Formula; Space group; Case; Functional; Remark; Result; expt.
trigonal gallium aluminum arsenide Ga₃AlAs₄; P3m1; external pressure of 1 GPa; PBE; -; electron effective mass 0.04 m0; -
diamond cubic Si; -; -; HSE06@PBE; -; computed bandgap energy 1.2 eV; band gap 1.11 eV (indirect)
cubic iron germanide Fe₁₃Ge₃; Pm3̄m; -; SevenNet-0 (machine-learned potential); -; average volume per atom 12 Å³/atom; -
NiZnPb2; P-3m1; -; PET-OMat-S (machine-learned potential); without LO-TO splitting; highest-frequency Γ mode without LO–TO splitting 207 cm⁻¹; -
trigonal Ga₄TeSeS₂; P3m1; -; PBE+D3(BJ); -; computed minimum direct band gap 0.415 eV; -
HfTi3O8; C2/m; -0.8% uniaxial strain along [001]; PET-OMat-S (machine-learned potential); -; average volume per atom 11 Å³/atom; -
stannite Cu2ZnGeSe4; I-42m; +3% biaxial strain in the (001) plane; PBEsol; -; "strain energy 8.480 meV/atom; half-trace of the in-plane stress tensor (compression negative) 2.088 GPa"; -
tetragonal intermetallic RuNiCuAl₂; I4mm; -; MACE-MPA-0 (machine-learned potential); -; "elastic modulus C44 99.09 GPa; polycrystalline Poisson's ratio ν (Hill average) 0.330"; -